{"compound": "hydroxylated α-cristobalite SiO₂(101) (single silanols, 4.9 OH/nm²)", "system": "N atom (in C6H17HfN2; bonded to 2 C and Hf; one of 2 alike) of the adsorbed product of the step O-Hf(NEtMe)3* + H2 → O-HfH(NEtMe)2* + HNEtMe (earlier: Hf(NEtMe)4 binds at O-H and loses NEtMe as HNEtMe), 0.61 nm⁻² coverage", "method": "r2SCAN ΔSCF on r2SCAN+rVV10 geometries", "remark": "not checked against measurements; the product may have lower forms", "binding-energy offset of the N 1s photoemission line from that of N bonded to one Hf and 2 C in Hf(NMeEt)4 gas [eV]": 0.05, "nitrogen 1s chemical shift (initial-state part only) vs. N bonded to 2 C and Hf in gas-phase tetrakis(ethylmethylamino)hafnium [eV]": 0.54, "screening contribution to the N 1s binding energy shift with respect to N bound to 2 C and Hf in gaseous TEMAH [eV]": -0.49}
{"compound": "hydroxylated m-HfO₂(001) slab with 7.6 bridge-bonded OH per nm² of surface", "system": "N atom (in C8H25HfN4; bonded to H, 2 C and Hf; donating an H bond to O) of reacted Hf(NMe2)4 (turned into C8H25HfN4 (with H from the slab, on Hf and O)), 0.95 nm⁻² coverage", "method": "r2SCAN ΔSCF on r2SCAN+rVV10 geometries", "remark": "not checked against measurements; other products may be lower", "N 1s XPS peak shift in binding energy, with N bonded to 2 C and one Hf in vapor-phase Hf(NMe2)4 set to zero [eV]": 1.74, "initial-state contribution to the N 1s core-level shift relative to N bonded to 2 C and Hf in gas-phase Hf(NMe2)4 [eV]": 2.28, "N 1s binding-energy shift due to final-state effects, relative to nitrogen bonded to 2 C and Hf in gaseous tetrakis(dimethylamido)hafnium [eV]": -0.54}
{"compound": "beta-Si3N4", "space_group": "P63/m", "system": "B on Si's site next to interstitial H, charge 0, atom: N with 1 H at 1.01 Å and 2 Si at 1.71 Å, 1.0 Å from the defect", "method": "PBEsol ΔSCF on r2SCAN geometries", "remark": "such values missed their lab check", "N 1s core-level shift relative to the same site in the perfect crystal [eV]": -0.06, "N 1s core-level binding energy shift relative to the average over N sites in the perfect crystal [eV]": -0.35}
{"compound": "bare, unpassivated (10-10) GaN", "system": "N atom (bonded to 2 H and C, and to Ga of the surface; donating an H bond to N) of intact adsorbed aniline, 1.01 nm⁻² coverage", "method": "HSE06 ΔSCF on r2SCAN+rVV10 geometries", "remark": "not checked against measurements", "N 1s core-level shift with respect to N bound to 2 H and C in gaseous aniline [eV]": 0.52}